Simulation summary

[r2SCAN] Th2NiC2 (I4/mmm, No. 139): net transport spin polarization along the majority-spin direction = 0.0 %